Simulation summary

| compound | space group | method | calculated energy band gap [eV] |
|---|---|---|---|
| CsF$_3$O$_2$W | Imma | HSE06 | 5.78 |